DFT results

Crystal & System & Method & Remark & Electron Schottky barrier shift (positive if the effective work function rises) [eV] \\
\hline
interstitial O in a stack with an a-HfO$_{2}$ dielectric, TiN(001) top and bottom electrodes and 5.2 extra O per nm² & 1.8 Å from the outermost atomic plane of the electrode at interface 2, 8.6×10¹³ cm⁻² & r2SCAN meta-GGA & one site in one model; the defect moves or rebonds away from this site; includes a wider rearrangement of the stack; only its sign was checked against measurements & 0.22 \\
a Ta vacancy in a stack of monoclinic HfO2(001) between TaC(001) electrodes & in the electrode's outer plane at interface 1, at a site bonded to 5 C + 1 O, 7.5×10¹³ per cm² & LAK & one site in one model; only its sign was checked against measurements & 0.16 \\
H on O's site in a stack of amorphous HfO2 between TaN(001) electrodes & 1.7 Å from the electrode's outer plane at interface 1, at a site bonded to 3 Hf + 1 Ta, 8.0×10¹³ per cm² & DFT (PBEsol) & one site in one model; only its sign was checked against measurements & -0.15 \\
Al_N defect in a TiN(111)/orthorhombic Hf$_{0.5}$Zr$_{0.5}$O$_{2}$/TiN(111) capacitor & outermost electrode layer at interface 1, site coordinated by 6 Ti, 6.3×10¹³ cm⁻² & LAK & one site in one model; the defect moves or rebonds away from this site; includes another atom's leaving its site; includes a wider rearrangement of the stack; the oxide holds a little charge at the Fermi level; only its sign was checked against measurements & -0.01 \\
La on the Al site of an amorphous Al$_{2}$O$_{3}$ film stacked between Mo(110) electrodes & interface 1, 2.7 Å from the electrode's outermost plane, site with 4 O neighbours, 8.9×10¹³ per cm² & LAK & one site in one model; includes a wider rearrangement of the stack; only its sign was checked against measurements & 0.14 \\
interstitial Cl atom in a stack of amorphous SiO$_{2}$ between two Ru(0001) electrodes, with 1.1 excess O atoms per nm² & 1.9 Å from the outermost atomic plane of the electrode at interface 1, 10.5×10¹³ cm⁻² & r2SCAN meta-GGA & one site in one model; only its sign was checked against measurements & -0.04 \\
Cl on O's site in a stack of monoclinic HfO2(010) between Pt(111) electrodes & 2.1 Å from the electrode's outer plane at interface 1, at a site bonded to 2 Hf + 1 Pt, 9.4×10¹³ per cm² & DFT (PBEsol) & one site in one model; only its sign was checked against measurements & -0.22 \\
Ti_Si in an amorphous-SiO$_{2}$ stack between Mo(110) electrodes carrying 1.8×10¹⁴ additional O per cm² & interface 1, 2.5 Å from the electrode's outermost plane, site with 4 O neighbours, 8.9×10¹³ per cm² & HSE06 hybrid DFT & one site in one model; includes another atom's leaving its site; includes a wider rearrangement of the stack; only its sign was checked against measurements & 0.17 \\
interstitial O in an amorphous HfO$_{2}$ stack with W(110) electrodes on both sides and 6.2 extra O per nm² & 1.4 Å from the outermost atomic plane of the electrode at interface 2, 8.8×10¹³ cm⁻² & r2SCAN meta-GGA & one site in one model; only its sign was checked against measurements & 0.02 \\
V_O in a TiN(001)/a-ZrO$_{2}$/TiN(001) stack & interface 1, 2.0 Å from the electrode's outermost plane, site bonded to 1 Ti and 3 Zr, 8.6×10¹³ /cm² & DFT (PBEsol) & one site in one model; the oxide holds a little charge at the Fermi level; only its sign was checked against measurements & -0.09 \\
C_i in an Ru(0001)/a-HfO$_{2}$/Ru(0001) stack & 1.0 Å from the outermost atomic plane of the electrode at interface 1, 10.5×10¹³ cm⁻² & LAK & one site in one model; only its sign was checked against measurements & 0.11 \\
interstitial F in a stack of amorphous HfO2 and amorphous SiO2 between TiN(001) electrodes with 1.7 more O per nm² & 1.8 Å from the electrode's outer plane at interface 1 (with the amorphous HfO2), 8.6×10¹³ per cm² & DFT (PBEsol) & one site in one model; includes a wider rearrangement of the stack; only its sign was checked against measurements & -0.16 \\
interstitial O in a stack of amorphous SiO2 between TiN(001) electrodes with 1.7 more O per nm² & 1.8 Å from the electrode's outer plane at interface 2, 8.6×10¹³ per cm² & HSE06 hybrid DFT & one site in one model; only its sign was checked against measurements & 0.13 \\
Al on Hf's site in a stack of monoclinic HfO2(001) between Ti3AlC(001) electrodes & 2.8 Å from the electrode's outer plane at interface 1, at a site bonded to 6 O, 7.5×10¹³ per cm² & HSE06 hybrid DFT & one site in one model; run without spin; only its sign was checked against measurements & 0.17 \\
F on O's site in a stack of amorphous SiO2 between TaN(001) electrodes with 4.0 more O per nm² & 2.5 Å from the electrode's outer plane at interface 1, at a site bonded to 1 Si + 1 Ta, 8.0×10¹³ per cm² & LAK & one site in one model; only its sign was checked against measurements & -0.33 \\
V_O in a TaN(001)/a-Al$_{2}$O$_{3}$/TaN(001) stack & interface 2, 2.1 Å from the electrode's outermost plane, site bonded to 3 Al and 1 Ta, 8.0×10¹³ /cm² & DFT (PBEsol) & one site in one model; the defect moves or rebonds away from this site; another form of the defect shifts it differently; only its sign was checked against measurements & 0.26 \\